{"formula": "Zr2ZnAl", "sg": "I4/mmm", "case": "(100) surface, 10.7 Å film", "xc": "HSE06", "calculated E_g [eV]": 0.00}